DFT results

Co$_{2}$NiPt$_{3}$ [P3m1] / DFT-LDA / density of states within about 0.2 eV of the Fermi level: 1.151 states/eV per atom / spin polarisation near the Fermi level: -62.50 % / largest spin moment on one atom: 1.906 μB
La2P [I4/mmm], -2.25% biaxial strain in the (001) plane, other dimensions held / DFT-LDA / density of states within about 0.2 eV of the Fermi level: 1.118 states/eV per atom / energy relative to the unstrained cell: 14.06 meV/atom / mean in-plane stress, positive in tension: -4.143 GPa
Nb$_{2}$MoSe$_{4}$Te$_{2}$ [P3m1] / r2SCAN+rVV10 / density of states within about 0.2 eV of the Fermi level: 0.755 states/eV per atom
FeCu$_{2}$Ga [P4/mmm], on the lattice of FeNi2Ga / DFT (PBEsol) / density of states within about 0.2 eV of the Fermi level: 0.397 states/eV per atom / mean Fermi velocity: 3.742 10⁵ m/s / spin polarisation near the Fermi level: -33.03 % / largest spin moment on one atom: 1.687 μB / orbital moment of the most magnetic element: 0.033 μB
ordered ScSe$_{0.2}$S$_{0.8}$ [Immm], -0.5% uniaxial strain along [100] / HSEsol / density of states within about 0.2 eV of the Fermi level: 0.420 states/eV per atom / energy relative to the unstrained cell: 0.148 meV/atom / uniaxial stress, positive in tension: -0.438 GPa
Ti$_{2}$Ni$_{3}$Rh$_{3}$ [R-3m] / r2SCAN meta-GGA / density of states within about 0.2 eV of the Fermi level: 0.810 states/eV per atom
HfVMo$_{2}$N$_{4}$ [P3m1], +1% biaxial strain in the (0001) plane / DFT-LDA (remark: doubtful: the average over energy may be far from the value at the Fermi level itself, and can even change the other way) / density of states within about 0.2 eV of the Fermi level: 0.469 states/eV per atom
ZrIn$_{2}$Ga [I4/mmm] / r2SCAN meta-GGA / density of states within about 0.2 eV of the Fermi level: 0.285 states/eV per atom / mean Fermi velocity: 7.678 10⁵ m/s
Hf$_{5}$TaAg$_{2}$ [P-4m2], +2.4% uniaxial strain along [001] / r2SCAN meta-GGA / density of states within about 0.2 eV of the Fermi level: 0.869 states/eV per atom / energy relative to the unstrained cell: 7.751 meV/atom / uniaxial stress, positive in tension: 5.113 GPa
beta-Mo$_{2}$N, +2.4% uniaxial strain along [110], other dimensions held / DFT-LDA / density of states within about 0.2 eV of the Fermi level: 0.723 states/eV per atom
VCr$_{5}$ [Cmmm] / HISS / density of states within about 0.2 eV of the Fermi level: 0.401 states/eV per atom
Mo$_{2}$Se [P-3m1], on the lattice of Bi2Se / rev-vdW-DF2 / density of states within about 0.2 eV of the Fermi level: 1.250 states/eV per atom
FePt$_{6}$Au [P4/mmm] / DFT-LDA (remark: doubtful) / density of states within about 0.2 eV of the Fermi level: 0.916 states/eV per atom / spin polarisation near the Fermi level: -15.37 % / magnetocrystalline anisotropy (positive for an easy axis): 0.220 meV/atom / magnetocrystalline anisotropy per volume (positive for an easy axis): 2.414 MJ/m³
TiCo7 [P-6m2], +1.5% biaxial strain in the (0001) plane / DFT-LDA / density of states within about 0.2 eV of the Fermi level: 1.347 states/eV per atom / spin polarisation near the Fermi level: -30.73 % / largest spin moment on one atom: 1.369 μB
Ta$_{2}$MoSe$_{4}$Te$_{2}$ [P3m1], +1.5% biaxial strain in the (0001) plane / DFT-LDA / density of states within about 0.2 eV of the Fermi level: 0.643 states/eV per atom
Cu$_{7}$AuIn [Imm2] / DFT (PBEsol) / density of states within about 0.2 eV of the Fermi level: 0.301 states/eV per atom
ordered Sb$_{3}$Te$_{0.5}$Se$_{1.5}$ [Pm], +1.2% biaxial strain in the (100) plane / WC / density of states within about 0.2 eV of the Fermi level: 0.431 states/eV per atom
Zr$_{3}$Nb$_{3}$Ir$_{2}$ [Pmm2], +3.38% shear strain between [100] and [001] / DFT (PBEsol) / density of states within about 0.2 eV of the Fermi level: 0.814 states/eV per atom / energy relative to the unstrained cell: 3.167 meV/atom / shear stress: 1.684 GPa
Hf$_{5}$ZrSn$_{2}$Ge [Amm2] / OFR2 / density of states within about 0.2 eV of the Fermi level: 0.359 states/eV per atom
Hf$_{3}$Nb$_{3}$Ge$_{2}$Si [P-62m] / DFT-LDA / density of states within about 0.2 eV of the Fermi level: 0.579 states/eV per atom
Fe$_{2}$InN [P6$_{3}$/mmc] / DFT-LDA / density of states within about 0.2 eV of the Fermi level: 0.649 states/eV per atom / spin polarisation near the Fermi level: -17.58 % / largest spin moment on one atom: 0.785 μB
IrRh$_{2}$Fe$_{3}$Cu$_{2}$ [Fmmm] / r2SCAN meta-GGA / density of states within about 0.2 eV of the Fermi level: 0.567 states/eV per atom / spin polarisation near the Fermi level: -8.33 % / largest spin moment on one atom: 3.136 μB
PuGa [I4/mmm], +2.25% uniaxial strain along [110] / DFT (PBEsol) / density of states within about 0.2 eV of the Fermi level: 2.348 states/eV per atom / spin polarisation near the Fermi level: 81.86 % / largest spin moment on one atom: 5.254 μB / energy relative to the unstrained cell: 2.397 meV/atom / uniaxial stress, positive in tension: 1.671 GPa
In5Sn2 [C2/m], +1% uniaxial strain along [100] / DFT (PBEsol) (remark: doubtful) / density of states within about 0.2 eV of the Fermi level: 0.450 states/eV per atom